Calculated properties

| crystal | space group | case | method | remark | γ_surf [J m-2] |
|---|---|---|---|---|---|
| Ti13Co8Al9 | R3m, No. 160 | (20-25) surface plane | r2SCAN meta-GGA | - | 2.34 |
| Ca2AgSbO6 | P21/m | (010) surface | r2SCAN+rVV10 | - | 1.37 |
| In5Bi2Te | Cm | (100) surface | r2SCAN+rVV10 | - | 0.46 |
| Tl9SmTe6 | I4/m, No. 87 | (121) surface plane | r2SCAN+rVV10 | perhaps lowered by a distortion | 0.37 |
| MnFe2B4 | Immm | (112) surface | r2SCAN meta-GGA | - | 1.98 |
| double perovskite LiLa2RuO6 | - | (011) surface plane | r2SCAN meta-GGA | - | 0.97 |
| Mn2Fe3Ga3 | C2/m, No. 12 | (110) surface plane | r2SCAN meta-GGA | - | 1.45 |
| Cs3HTe2 | P2_1/c, No. 14 | (001) surface plane | r2SCAN+rVV10 | - | 0.24 |